Computed values

- Nb1 O1 Te1 in P4/nmm, tetragonal: r2SCAN+rVV10 enthalpy of formation -1.58 eV atom⁻¹
- Cu2 K1 P1 in R-3m, rhombohedral: HSE enthalpy of formation -0.30 eV atom⁻¹
- P1 Pa1 S1 in I4/mmm, tetragonal: r2SCAN+rVV10 enthalpy of formation -1.55 eV atom⁻¹
- PNH3Cl3 in Cm: r2SCAN+D4 enthalpy of formation -0.62 eV atom⁻¹
- In2 S4 Yb1 in Cccm, orthorhombic: r²SCAN enthalpy of formation -1.19 eV atom⁻¹
- K2 P2 Pd1 in Immm, orthorhombic: GGA-PBE enthalpy of formation -0.39 eV atom⁻¹
- Ag1 Hg4 I1 O4 in Cc, monoclinic: r2SCAN+rVV10 enthalpy of formation -0.36 eV atom⁻¹
- B1 Be1 Sc1 in P-62m, hexagonal: GGA-PBE enthalpy of formation -0.33 eV atom⁻¹
- Ga1 Ir2 Nb1 in P6_3/mmc, hexagonal: GGA-PBE enthalpy of formation -0.48 eV atom⁻¹
- Al2 H2 Pd1 Sr1 in Cmcm, orthorhombic, spin polarization neglected: r²SCAN enthalpy of formation -0.41 eV atom⁻¹
- Na1 Te4 Tl3 in I422, tetragonal: HSE enthalpy of formation -0.38 eV atom⁻¹
- Na1 O6 Te1 V1 in P2_1, monoclinic: r²SCAN enthalpy of formation -1.73 eV atom⁻¹